lithium barium thulium chloride (LiBaTmCl6) (P-31c, no. 163); r²SCAN+rVV10; enthalpy of formation -2.65 eV/atom